At the r2SCAN meta-GGA level, intermetallic Y₂TiPt₂In₃ (Amm2, No. 38) shows a product of resistivity and electron mean free path along the least favourable axis of 33.0 ×10⁻¹⁶ Ω m².
According to r2SCAN meta-GGA, Pd7ZnBi2As2 (C2/m) has a product of resistivity and electron mean free path along the least favourable axis of 38.2 ×10⁻¹⁶ Ω m².
At the r2SCAN meta-GGA level, intermetallic Hf₂FeCo₂ (Immm, No. 71) shows a product of resistivity and electron mean free path along the least favourable axis of 21.4 ×10⁻¹⁶ Ω m².
According to r2SCAN meta-GGA, GaAl₁₄Ge (gallium aluminum germanide) (Amm2, No. 38) has a product of resistivity and electron mean free path along the least favourable axis of 7.47 ×10⁻¹⁶ Ω m².
At the r2SCAN+rVV10 level, intermetallic La₂SnBi (Cmcm, No. 63) shows a product of resistivity and electron mean free path along the least favourable axis of 68.2 ×10⁻¹⁶ Ω m².
According to r2SCAN meta-GGA, intermetallic La₂Y₂In₃ (Cmmm, No. 65) has a product of resistivity and electron mean free path along the least favourable axis of 123 ×10⁻¹⁶ Ω m².
According to r2SCAN meta-GGA, Fe₂SiP (Pmc2₁, No. 26) has a product of resistivity and electron mean free path along the least favourable axis of 108 ×10⁻¹⁶ Ω m².
At the r2SCAN meta-GGA level, Zr₄SiN₂ (Cmcm, No. 63) shows a product of resistivity and electron mean free path along the least favourable axis of 36.3 ×10⁻¹⁶ Ω m².
At the r2SCAN meta-GGA level, intermetallic CaLaNi₄Sn₂ (P6̄m2, No. 187) shows a product of resistivity and electron mean free path along the least favourable axis of 28.2 ×10⁻¹⁶ Ω m².
According to r2SCAN+rVV10, CeScSb (cerium scandium antimonide) (I4/mmm, No. 139) has a product of resistivity and electron mean free path along the least favourable axis of 58.1 ×10⁻¹⁶ Ω m² and a transport spin polarization of 37 %.
At the r2SCAN meta-GGA level, intermetallic MoPd₆Ga (P4/mmm, No. 123) shows a product of resistivity and electron mean free path along the least favourable axis of 50.9 ×10⁻¹⁶ Ω m².
According to r2SCAN meta-GGA, Hf3Zr3CoAs2 (P-62m) has a product of resistivity and electron mean free path along the least favourable axis of 41.0 ×10⁻¹⁶ Ω m².